First-principles data

When interstitial N in cubic Sc2O3 [Ia-3] is calculated with DFT-r2SCAN (remark: the guest may have taken a host atom's site), the QTAIM charge of the N atom with the defect in the -3 charge state is -1.71 e.